| crystal | system | method | remark | mean cation Bader charge q_Bader in cation plane 1 [e] | mean cation Bader charge q_Bader in cation plane 2 [e] | mean cation Bader charge q_Bader in cation plane 3 [e] | mean cation Bader charge q_Bader in cation plane 4 [e] | mean cation Bader charge q_Bader in cation plane 5 [e] | mean cation Bader charge q_Bader in cation plane 6 [e] |
|---|---|---|---|---|---|---|---|---|---|
| orthorhombic (Pca2_1) Hf₀.₅Zr₀.₅O₂(001) ferroelectric capacitor with O-terminated IrO₂(100) electrodes at zero bias | 8 cation planes thick, ordered alloy, rutile IrO2 strained to fit the film, abrupt single-domain model, polarization counted from cubic fluorite, with 1/2 O added and 1/2 H added for each outermost cation at its top interface, polarized toward the top interface, planes counted from the interface that the polarization points away from | r2SCAN+rVV10 | not checked against measurements | 2.66 | 2.67 | 2.67 | 2.67 | 2.67 | 2.67 |